Cs2KRhH6 (space group Fm-3m, no. 225); vdW-DF2; VRH Poisson's ratio 0.267; v_L (polycrystal) 3.442 km s⁻¹; transverse wave speed c_T in a polycrystalline solid 1.941 km s⁻¹; elastic Debye temperature θ_D 243.8 K
CrAl4 (space group Im-3m, no. 229); vdW-DF3-opt1; VRH Poisson's ratio 0.200; v_L (polycrystal) 7.881 km s⁻¹; transverse wave speed c_T in a polycrystalline solid 4.827 km s⁻¹; elastic Debye temperature θ_D 605.0 K
Cs3TeH (space group Pm-3m); GGA-PBEsol; VRH Poisson's ratio 0.201; v_L (polycrystal) 2.390 km s⁻¹; transverse wave speed c_T in a polycrystalline solid 1.462 km s⁻¹; elastic Debye temperature θ_D 141.9 K
Co2Ni3Ru3 (space group Immm, no. 71); GGA-PBEsol; VRH Poisson's ratio 0.291; v_L (polycrystal) 6.393 km s⁻¹; transverse wave speed c_T in a polycrystalline solid 3.468 km s⁻¹; elastic Debye temperature θ_D 510.6 K
ScNi4Cu (space group F-43m, no. 216); GGA-PBEsol; VRH Poisson's ratio 0.291; v_L (polycrystal) 6.107 km s⁻¹; transverse wave speed c_T in a polycrystalline solid 3.314 km s⁻¹; elastic Debye temperature θ_D 479.7 K
Ba2LuAuO6 (space group Fm-3m, no. 225); GGA-PBEsol; VRH Poisson's ratio 0.259; v_L (polycrystal) 5.473 km s⁻¹; transverse wave speed c_T in a polycrystalline solid 3.123 km s⁻¹; elastic Debye temperature θ_D 427.4 K
rock salt RbH; LDA; VRH Poisson's ratio 0.223; v_L (polycrystal) 3.099 km s⁻¹; transverse wave speed c_T in a polycrystalline solid 1.851 km s⁻¹; elastic Debye temperature θ_D 210.6 K
VMnIrPt (space group Pmmm); r²SCAN (remark: doubtful); VRH Poisson's ratio 0.266; v_L (polycrystal) 4.905 km s⁻¹; transverse wave speed c_T in a polycrystalline solid 2.769 km s⁻¹; elastic Debye temperature θ_D 379.9 K
WMoRhPt (space group Pmmm, no. 47); GGA-PBEsol; VRH Poisson's ratio 0.268; v_L (polycrystal) 5.769 km s⁻¹; transverse wave speed c_T in a polycrystalline solid 3.249 km s⁻¹; elastic Debye temperature θ_D 439.8 K
Ti3Mo5 (space group Im-3m, no. 229); GGA-PBEsol; VRH Poisson's ratio 0.437; v_L (polycrystal) 5.388 km s⁻¹; transverse wave speed c_T in a polycrystalline solid 1.805 km s⁻¹; elastic Debye temperature θ_D 246.6 K
Zr3ZnC (space group Pm-3m, no. 221); HSE03; VRH Poisson's ratio 0.208; v_L (polycrystal) 6.569 km s⁻¹; transverse wave speed c_T in a polycrystalline solid 3.989 km s⁻¹; elastic Debye temperature θ_D 498.3 K
PdAs2 (space group Pa-3, no. 205); PET-OMAD-S (machine-learned potential); VRH Poisson's ratio 0.300; v_L (polycrystal) 4.934 km s⁻¹; transverse wave speed c_T in a polycrystalline solid 2.638 km s⁻¹; elastic Debye temperature θ_D 335.1 K
CoCuIn2 (space group Imm2, no. 44); GGA-PBEsol; VRH Poisson's ratio 0.309; v_L (polycrystal) 4.110 km s⁻¹; transverse wave speed c_T in a polycrystalline solid 2.161 km s⁻¹; elastic Debye temperature θ_D 281.7 K
MgHf3N4 (space group Pm-3m, no. 221); GGA-PBEsol; VRH Poisson's ratio 0.205; v_L (polycrystal) 6.687 km s⁻¹; transverse wave speed c_T in a polycrystalline solid 4.075 km s⁻¹; elastic Debye temperature θ_D 600.1 K
LaRhPdAu (space group Pmmm, no. 47); GGA-PBEsol; VRH Poisson's ratio 0.332; v_L (polycrystal) 4.075 km s⁻¹; transverse wave speed c_T in a polycrystalline solid 2.043 km s⁻¹; elastic Debye temperature θ_D 259.5 K
ZrIr7 (space group Fm-3m, no. 225); GGA-PBEsol; VRH Poisson's ratio 0.253; v_L (polycrystal) 5.455 km s⁻¹; transverse wave speed c_T in a polycrystalline solid 3.138 km s⁻¹; elastic Debye temperature θ_D 424.5 K
MgZrF6 (space group Fm-3m, no. 225); GGA-PBEsol; VRH Poisson's ratio 0.296; v_L (polycrystal) 6.589 km s⁻¹; transverse wave speed c_T in a polycrystalline solid 3.547 km s⁻¹; elastic Debye temperature θ_D 469.2 K
BaRaCaWO6 (space group F-43m); vdW-DF2; VRH Poisson's ratio 0.256; v_L (polycrystal) 5.192 km s⁻¹; transverse wave speed c_T in a polycrystalline solid 2.971 km s⁻¹; elastic Debye temperature θ_D 388.5 K
AlVO4 (space group F-43m, no. 216); GGA-PBEsol; VRH Poisson's ratio 0.395; v_L (polycrystal) 8.356 km s⁻¹; transverse wave speed c_T in a polycrystalline solid 3.485 km s⁻¹; elastic Debye temperature θ_D 424.8 K
LiScAuIn (space group F-43m); GGA-PBEsol; VRH Poisson's ratio 0.260; v_L (polycrystal) 4.372 km s⁻¹; transverse wave speed c_T in a polycrystalline solid 2.491 km s⁻¹; elastic Debye temperature θ_D 317.0 K
MnFePt (space group Imm2, no. 44); GGA-PBEsol (remark: not the ground state); VRH Poisson's ratio 0.268; v_L (polycrystal) 4.004 km s⁻¹; transverse wave speed c_T in a polycrystalline solid 2.253 km s⁻¹; elastic Debye temperature θ_D 317.2 K
Ca2PdGe (space group Amm2, no. 38); GGA-PBEsol; VRH Poisson's ratio 0.342; v_L (polycrystal) 3.921 km s⁻¹; transverse wave speed c_T in a polycrystalline solid 1.920 km s⁻¹; elastic Debye temperature θ_D 221.4 K
Ba3MgO (space group Pm-3m, no. 221); optB88-vdW; VRH Poisson's ratio 0.313; v_L (polycrystal) 3.261 km s⁻¹; transverse wave speed c_T in a polycrystalline solid 1.701 km s⁻¹; elastic Debye temperature θ_D 174.5 K
Pd3Hf (space group Pm-3m); GGA-PBEsol; VRH Poisson's ratio 0.299; v_L (polycrystal) 4.996 km s⁻¹; transverse wave speed c_T in a polycrystalline solid 2.677 km s⁻¹; elastic Debye temperature θ_D 357.7 K